## gaseous Si(NH2)3(CH(C(CH2)(CH3))2)
ωB97X-D3(BJ) results
dipole moment: 1.09 D

## AlN(0001), with NH2 on three in four of the top Al atoms and NH3 on the rest, recoil ejection of H from the surface, kick along the outward normal to the H atom, which has 1 H-N bond to the surface and is outermost, 1.00 nm² cell at 0 K, one trajectory after a recoil of 5.737 eV
r2SCAN molecular dynamics results
H kinetic energy perpendicular to the surface at 1.71 fs: 4.07 eV
H kinetic energy perpendicular to the surface at 3.93 fs: 1.68 eV
H kinetic energy perpendicular to the surface at 7.95 fs: 0.47 eV
H kinetic energy perpendicular to the surface at 14.23 fs: 0.28 eV
H kinetic energy perpendicular to the surface at 21.11 fs: 0.24 eV
H kinetic energy perpendicular to the surface at 28.25 fs: 0.22 eV

## NiSi in Pnma, P_i migration, P sits on an Si site and kicks that Si out at equilibrium, highest saddle for migration in the (001) plane, coordination 4 Ni, 2 Si, off-site Ni host atoms
r2SCAN results
nearest P–Ni separation: 2.01 angstrom
nearest P–Si separation: 2.16 angstrom
distance from P to the nearest ideal Ni lattice site (vacant): 0.94 angstrom

## pristine m-HfO2(001), ordered monolayer of the carboxylic acid C13H23F3O2 (R-COOH → RCOO* + H*, R = 12,12,12-trifluorododecyl, H* on a surface anion), 3.79 molecules per square nanometre, with 1 in the computational cell
rev-vdW-DF2 results
remark: this kind of calculation missed its lab check; includes a rearrangement of the surface
coating thickness t (highest atom of the surface before coating to highest atom of the monolayer, H ignored): 12.7 angstrom

## amorphous Ga-Zn-O with Ga:Zn = 1:2, Ga atom (neighbours O at 1.83, 1.84, 2.00 and 2.18 Å; H at 1.63 Å; nearest metal Ga at 2.93 Å; 1.63 Å from the defect) at an O vacancy holding two H (charge 0; as two H on metals; the missing O was bonded to 2 Ga and 1 Zn; nearest metals Zn at 1.7 Å, Ga at 2.3 Å, Ga at 2.3 Å, Zn at 3.4 Å and Ga at 3.4 Å)
r2SCAN results
remark: not checked against measurements; a learned potential made the glass; with the core hole its sign may differ
Ga 1s XPS binding energy shift (initial-state approximation) referenced to the mean of all Ga sites in the defect-free film: 0.31 eV
Ga 1s binding energy shift without final-state effects, relative to the same atom in the absence of the defect: 0.11 eV

## the reaction Si2H6* → 2 SiH3* on Co/Si-terminated CoSi(100) precovered with 1.3 iPr-amd per nm², 1.56 nm² cell, iPr-amd: N,N'-diisopropylacetamidinate
optB88-vdW//rev-vdW-DF2 results
remark: not checked against measurements; it may split as it lands
ΔE_r (each adsorbed species calculated separately): -0.45 eV

## amorphous InGaZnO4 with no terminating surface groups, reaction ZrCl4 → ZrCl3* + Cl* (dissociative adsorption), periodic cell with a 1.16 nm² cross section
transition-state theory on RPBE//r2SCAN+rVV10 results
remark: r2SCAN+rVV10 missed its lab check on barriers; one patch of a glass that a learned potential made
log10(k/s⁻¹) from the adsorbed state at 100 °C: 6.4
log10(k/s⁻¹) from the adsorbed state at 200 °C: 7.6
log10(k/s⁻¹) from the adsorbed state at 300 °C: 8.4
log10(k/s⁻¹) from the adsorbed state at 400 °C: 8.9

## amorphous In-Ga oxide (In:Ga = 1:1), In atom (bonded to 4 O at 2.01 to 2.15 Å), defect-free, quenched sample 6
LAK on r2SCAN geometries results
remark: such values missed their lab check, which had only other elements; a learned potential made the glass
C_Q(¹¹⁵In): 324 MHz

## TaN in Fm-3m, free-standing 1.09 nm thick (110) film, 7 atomic layers, 300 K, current along [1-10]
r2SCAN results
remark: not checked against measurements; magnetic here, unlike the bulk, perhaps spuriously
ballistic conductance divided by width (G_b/W): 8.61 G₀/nm
area-normalized ballistic conductance: 0.613 ×10¹⁵ S/m²
(G_bal/A)/(G_bal/A)_bulk: 0.372
fraction of bulk conductivity at the same constant scattering time: 0.181
majority-spin fraction of the ballistic conductance: 50 %

## wurtzite GaN in P63mc, silicon–zinc defect pair (Si_Ga–Zn_Ga), charge 0, C1 symmetry, local vibrational mode: the 2nd highest of 8, mainly a stretch of N-Si
HSE06 at r2SCAN's lattice results
remark: may lie within the host's longitudinal optical band
harmonic vibrational frequency: 776 1/cm

## CuAl2 in I4/mcm, C16-type, sheared along [001] on the (110) plane, remaining stresses relaxed to zero
r2SCAN results
remark: the structure may change to another form before the highest stress; past the first instability in r2SCAN
strain normal to the shear plane at 38.5% shear strain: 11.3 %

## reaction of WO(CH3O)3Cl with CH3OH to form WO(CH3O)4 and HCl in the gas phase
ωB97X-D3(BJ) results
R_W–Cl (reacting bond in reactant 1): 2.37 angstrom
W–Cl Mayer bond order in the first reactant (reacting bond): 0.91
net charge on the W atom in reactant 1 by Hirshfeld partitioning: 0.83 e
reacting H-O bond distance in reactant 2: 0.96 angstrom
second-reactant Mayer bond order for the H–O bond that undergoes reaction: 0.98

## Ni ad-cluster of 5 atoms on Ir(111), lowest-energy isomer identified, without surface reaction
r2SCAN+rVV10 results
remark: this method missed its lab check
energy gain per atom on clustering of isolated adatoms (positive if clustering is favorable): 0.32 eV
detachment energy of one atom to an isolated adatom: 0.64 eV
energy per atom relative to the bulk metal: 0.47 eV
per-atom atomization energy of the supported cluster, to free atoms and the bare surface: 4.38 eV
energy cost of dividing into two surface-bound clusters with 3 and 2 atoms: 0.72 eV

## Si(100)-(2×1):F with one F per dimer Si atom, one impact of a neutral 50 eV Ar atom, incident along the surface normal, impact point 0.1 Å from the centre of the widest gap among the topmost atoms, path 1.89 Å from Si at 1.2 Å below the top and 0.15 Å from Si at 2.5 Å below the top, substrate at 0 K, depths relative to the highest host atom, positive downward
r2SCAN molecular dynamics results
remark: one trajectory, not a mean
distance between the projectile and the closest atom at time 503.9 fs: 2.72 angstrom

## MoP in P-6m2, B trapped at a vacancy of P, B coordinated by 6 Mo, vacancy formation energy included, B from B2H6 releasing H2, removed P referenced to elemental P
PBEsol on rescaled r2SCAN geometries results
remark: not checked against measurements
solution energy without ZPE correction: 1.27 eV
solution energy with zero-point vibrational energy (ZPVE) evaluated at the r2SCAN level: 0.92 eV

## monoclinic Ga2O3, iron–zinc defect pair (Fe_Ga–Zn_Ga), charge 0, spin 2, on the Ga site with 4 O at a mean 1.84 Å and the Ga site with 6 O at a mean 2.00 Å, about C1 symmetry
r2SCAN on HSE06 geometries results
net spin magnetization summed over all Fe sites: 3.40 electrons
net spin magnetization summed over all Ga sites: 0.04 electrons
net spin magnetization summed over all O sites: 0.56 electrons
net spin magnetization summed over all Zn sites: 0.01 electrons

## amorphous In-Ga-O with In:Ga = 1:2, O atom (bonded to 2 In and 1 Ga at 1.78 to 2.22 Å), quenched sample no. 8, free of defects
r2SCAN with semicore states results
remark: such values missed their lab check; a learned potential made the glass
electric quadrupole coupling constant C_Q of the O-17 nucleus: 5.70 MHz

## atomic Cl adsorbed on Si-terminated CoSi2(111) precovered with 4.0 (Cp) per nm², simulation cell of 1.49 nm² in the surface plane
rev-vdW-DF2 results
remark: the surface itself rearranges; the layer rearranges into a lower form than its reference
shortest Cl-Si distance (adsorbate Cl, surface Si): 2.16 angstrom

## interstitial H in amorphous In-Ga-Mg oxide (In:Ga:Mg = 1:1:1), 154-atom sample no. 6
r2SCAN + transition-state theory results
remark: a learned potential made the glass; not checked against measurements
kinetic isotope effect for diffusion, D_H/D_D, at 100 °C: 1.9
kinetic isotope effect for diffusion, D_H/D_D, at 200 °C: 1.7
kinetic isotope effect for diffusion, D_H/D_D, at 300 °C: 1.5
kinetic isotope effect for diffusion, D_H/D_D, at 400 °C: 1.4

## zinc-blende GaAs in F-43m, iridium interstitial (Ir_i), lowest-energy configuration for each charge state
r2SCAN results
remark: the spin is unsure
lowest principal value of the elastic dipole tensor for q = +1, E_F = E_VBM (positive = expansive): 4.7 eV
P_2 (principal elastic dipole components ordered P_1 ≤ P_2 ≤ P_3, positive = expansive), q = +1, E_F = E_VBM: 7.4 eV
highest elastic dipole principal value for the defect with charge +1, Fermi level at the top of the valence band (expansion positive): 15.2 eV

## non-crystalline In–Ga–Zn oxide with [In]:[Ga]:[Zn] = 3:2:1, O atom (neighbours Ga at 1.82 Å (which has 4 O), Zn at 2.05 Å (4 O), Zn at 2.12 Å (5 O), In at 2.18 Å (5 O); 2.57 Å from the defect) at an O vacancy (charge 0; the missing O was bonded to 2 In and 1 Ga; nearest metals In at 1.7 Å, In at 1.8 Å, Ga at 2.4 Å, In at 3.0 Å and Ga at 3.4 Å), broadening = 1 eV, energy calibrated to expt. ZnO peak
r2SCAN with half a core hole results
remark: such values missed their lab check; a learned potential made the glass
O K-edge absorption threshold (taken at a cross-section of 0.25 Mb): 531.94 eV
center of mass of the O K-edge XAS spectrum between 528 and 548 eV: 538.84 eV
O K-edge XAS peak position (1st of 2 peaks): 537.7 eV
O K-edge absorption peak energy (2nd of 2 peaks): 545.2 eV

## bare β-Si3N4 (0001) surface, F atom (bonded to Si of the surface) of reacted BF3 (split into BF2 (on N and Si) and F (on Si)), coverage 0.67 × 10¹⁴ cm⁻²
HSE06 ΔSCF on r2SCAN+rVV10 geometries results
remark: not checked against measurements; the surface is metastable, as it has a lower form; other products may be lower
E_B(F 1s) − E_B(F 1s, F bonded to B in BF3 gas): -2.98 eV

## HI adsorbed on the Ru(0001) surface with 1.9 preadsorbed EtCp ligands per nm², simulation cell of 1.59 nm² in the surface plane
rev-vdW-DF2 results
shortest I-Ru distance (adsorbate I, surface Ru): 2.71 angstrom
I-H bond length of the adsorbed species: 1.79 angstrom

## 4H-SiC in P63mc, Ag on Si's site, 4H polytype, charge -3, on the Si site with 4 C at 1.88 to 1.89 Å, atom: C with 3 Si at 1.79 Å and 1 Ag at 2.14 Å, 2.1 Å from the defect
PBEsol ΔSCF on r2SCAN geometries results
remark: such values missed their lab check
C 1s core-level shift relative to the same site in the perfect crystal: -2.19 eV
C 1s core-level binding energy shift relative to the average over C sites in the perfect crystal: -2.16 eV

## rhombohedral BaTiO3 in R3m, Nb on Ti's site
r2SCAN results
N_unpaired (q = +1): 0.0
N_unpaired (q = 0): 1

## hexagonal MoSi2, phosphorus interstitial (P_i)
DD-RSH-CAM results
remark: a lower state may be missing; a charge may not be stable; a further charge may be stable; this method missed its lab check
max. stable charge state q: 1 e

## Mn diffusion along the Σ19 (331)[1-10] symmetric tilt grain boundary in fcc Cu
RPBE results
remark: the same calculation in r2SCAN missed its lab check
Mn–V pair migration energy along [1-10] (Cu sites): 0.64 eV
Mn–V pair migration energy along [11-6] (Cu sites): 0.83 eV
energy barrier for Mn interstitial or interstitialcy migration along [1-10]: 0.65 eV
energy barrier for Mn interstitial or interstitialcy migration along [11-6]: 0.90 eV

## wurtzite AlN with Zn on 16.7% of the cation sites and Zr on 16.7% of the cation sites, (0001) film at -2% biaxial strain, one quasi-random Al32Zn8Zr8N48 cell, lowest unconstrained path found for polarization reversal in 48 formula units
r2SCAN+rVV10 results
volume per cation site (TS): 22.51 Å3
c/a ratio at the transition state: 1.654
calculated bandgap energy (at the transition state): 1.99 eV

## Nb4N3 in I4/mmm, lithium diffusion by exchange with a vacancy, occupying the Nb lattice site, associated with a missing Nb atom
r2SCAN results
QTAIM charge of Li in the ground-state configuration: 0.88 e
m_Li, lowest-energy state: 0 μ_B
ground-state relaxation volume: -5.8 Å3
closest Li-N contact in the lowest-energy structure: 2.18 angstrom

## near-interface H_i at the Al0.25Ga0.75N(0001)/Al2O3 interface, a-Al2O3/Al0.25Ga0.75N(000-1) (N face) interface 2, 4.6 Å into the a-Al2O3, 1 O bonded at q = +1, 2 Al bonded at q = -1
TASK results
remark: one site in one model; its depth differs with its charge; the same calculation in HSE06 missed its lab check
Hubbard U of the defect level, U_eff, with q = 0 as the middle charge state: -3.72 eV

## low quartz (SiO2), fluorine–tin defect pair (F_O–Sn_Si), M_tot = 1 μ_B at q = 0, M_tot = 0 μ_B at q = -1, metastable state at q = 0
HISS + one-dimensional multiphonon theory with HSE06 coupling results
remark: it has rearranged away from the named sites; one vibration describes it poorly; such values missed their lab check badly, and real capture can be far faster
σ_n (direct multiphonon, 300 K, q = 0): 1.1e-22 cm²

## non-crystalline In–Ga–Zn oxide with [In]:[Ga]:[Zn] = 3:1:1, O atom (bonded to 4 In at 2.13 to 2.29 Å), quenched sample no. 6, free of defects
r2SCAN with semicore states results
remark: such values missed their lab check; a learned potential made the glass
electric quadrupole coupling constant C_Q of the O-17 nucleus: -3.22 MHz